Calculated properties

We ran r²SCAN ΔSCF on r²SCAN+rVV10 geometries on a Cl atom (bonded to Sn; Cl-Sn 2.34 Å; one of 2 alike) of intact adsorbed SnCl4 on non-crystalline Al2O3 carrying 7.2 OH per nm² of surface (coverage 0.90 per nm²) (remark: not checked against measurements; one small patch, and a learned potential made the glass; the surface is metastable, as it has a lower form) and found that its Cl 2p3/2 core-level shift (CLS) from the line of Cl bound to Sn in gas-phase SnCl4 is -2.84 eV, its initial-state part of BE(Cl 2p3/2) − BE(2p3/2 of Sn-bonded Cl in SnCl4 gas) is -2.04 eV and its screening term in ΔE_B(Cl 2p3/2) relative to Sn-bound Cl in SnCl4(g) is -0.80 eV.